formula, case, functional, remark, result
one Sc atom on free-standing graphene with a four-atom hole (one C and its three neighbours), -, RPBE on r2SCAN+rVV10 geometries, the same calculation in r2SCAN+rVV10 missed its lab check, "maximum binding energy over all sites, relative to the free atom (positive = bound) 4.12 eV; energy at the penetration transition state, referenced to the free atom -3.30 eV; energy at the most stable site relative to an adatom on the pristine sheet -3.26 eV; energy difference between the penetration transition state and an adatom on the pristine sheet, positive if the transition state is higher -2.45 eV"
"native oxide of Co metal (wurtzite CoO(0001) model, 5.7 bridging OH groups per nm²)", "reaction HfCp(OMe)3 → Hf(C5H5)(OMe)2* + OMe* (HfCp(OMe)3 = (cyclopentadienyl)trimethoxohafnium), 1.40 nm² supercell", optB88-vdW//r2SCAN+rVV10, r2SCAN+rVV10 missed its lab check on barriers; includes a rearrangement of the surface; other bonds change too; the saddle may be that of another motion; this method nearly closes the oxide's gap, transition-state energy relative to the adsorbed state 0.29 eV
gaseous As(CF3)Cl2, -, PBE0-D3(BJ), -, d_As-C (central atom-ligand bond) 2.036 Å; d_As-Cl (central atom-ligand bond) 2.161 Å; IAO charge on the central As 0.69 e; q(As) of the central atom from Bader analysis 1.25 e
amorphous HfO2 with 6.7 OH/nm², "reaction O-H* + Hf(OtBu)4 → O-Hf(OtBu)3* + tBuOH (Hf(OtBu)4 = tetrakis(tert-butoxo)hafnium), 2.39 nm² supercell", optB88-vdW//r2SCAN+rVV10, r2SCAN+rVV10 missed its lab check on barriers; one patch of a glass that a learned potential made, transition-state energy relative to the adsorbed state 0.39 eV; ΔE‡ relative to the separated reactants -2.05 eV